Computed values

aluminum adatom on niobium (100) / transition-state theory on RPBE with r²SCAN+rVV10's prefactor (remark: the same calculation in r2SCAN+rVV10 missed its lab check on barriers; the prefactor is assumed, and may be tenfold off) / exchange rate per path with a surface atom at 25 °C: 2.4e-09 s⁻¹ / exchange rate per path with a surface atom at 100 °C: 4.9e-05 s⁻¹ / exchange rate per path with a surface atom at 250 °C: 4.1 s⁻¹ / exchange rate per path with a surface atom at 400 °C: 2200 s⁻¹
magnesium adatom on aluminum (110) / transition-state theory on RPBE with r²SCAN+rVV10's prefactor (remark: the same calculation in r2SCAN+rVV10 missed its lab check on barriers; the prefactor is assumed, and may be tenfold off) / exchange rate per path with a surface atom at 25 °C: 1.5e+08 s⁻¹ / exchange rate per path with a surface atom at 100 °C: 1.2e+09 s⁻¹ / exchange rate per path with a surface atom at 250 °C: 1.2e+10 s⁻¹ / exchange rate per path with a surface atom at 400 °C: 4.2e+10 s⁻¹
a single Au adatom on Mg(0001) / transition-state theory on RPBE with r²SCAN+rVV10's prefactor (remark: the same calculation in r2SCAN+rVV10 missed its lab check on barriers; the prefactor is assumed, and may be tenfold off) / exchange rate per path with a surface atom at 25 °C: 610 s⁻¹ / exchange rate per path with a surface atom at 100 °C: 47000 s⁻¹ / exchange rate per path with a surface atom at 250 °C: 6.6e+06 s⁻¹ / exchange rate per path with a surface atom at 400 °C: 1e+08 s⁻¹
Ru adatom on pseudomorphic 2 ML Rh/Cu(111) / transition-state theory on PBEsol (remark: not checked against measurements; a lower site may have been missed; the adatom is metastable, as it's lower once it enters or rearranges the surface; the adatom is partly embedded, or the surface buckles under it; probably depends on the cell's size; functionals disagree on its spin; the added element's arrangement is assumed; the prefactor is assumed, and may be tenfold off) / exchange rate per path with a surface atom at 25 °C: 0.12 s⁻¹ / exchange rate per path with a surface atom at 100 °C: 87 s⁻¹ / exchange rate per path with a surface atom at 250 °C: 170000 s⁻¹ / exchange rate per path with a surface atom at 400 °C: 1.2e+07 s⁻¹
aluminum adatom on silver (110) / transition-state theory on r²SCAN+rVV10 (remark: this method missed its lab check on barriers; the prefactor is assumed, and may be tenfold off) / exchange rate per path with a surface atom at 25 °C: 3.6e+09 s⁻¹ / exchange rate per path with a surface atom at 100 °C: 1.4e+10 s⁻¹ / exchange rate per path with a surface atom at 250 °C: 6.6e+10 s⁻¹
a single V adatom on Rh(100) / transition-state theory on r²SCAN+rVV10 (remark: this method missed its lab check on barriers; the program warned about an electronic state; the prefactor is assumed, and may be tenfold off) / exchange rate per path with a surface atom at 25 °C: 0.0095 s⁻¹ / exchange rate per path with a surface atom at 100 °C: 8.5 s⁻¹ / exchange rate per path with a surface atom at 250 °C: 20000 s⁻¹ / exchange rate per path with a surface atom at 400 °C: 1.4e+06 s⁻¹
one Ni adatom on strained Au(111) (ε_xx = ε_yy = +3%) / transition-state theory on RPBE with r²SCAN+rVV10's prefactor (remark: not checked against measurements; functionals disagree on its spin; the prefactor is assumed, and may be tenfold off) / exchange rate per path with a surface atom at 25 °C: 9e+10 s⁻¹ / exchange rate per path with a surface atom at 100 °C: 1.9e+11 s⁻¹
one adsorbed W atom on a (111)-oriented Pt substrate compressed by 3% along both in-plane directions / transition-state theory on r²SCAN+rVV10 (remark: not checked against measurements; the program warned about an electronic state; the prefactor is assumed, and may be tenfold off) / exchange rate per path with a surface atom at 25 °C: 5.5 s⁻¹ / exchange rate per path with a surface atom at 100 °C: 1800 s⁻¹ / exchange rate per path with a surface atom at 250 °C: 1.5e+06 s⁻¹ / exchange rate per path with a surface atom at 400 °C: 6.4e+07 s⁻¹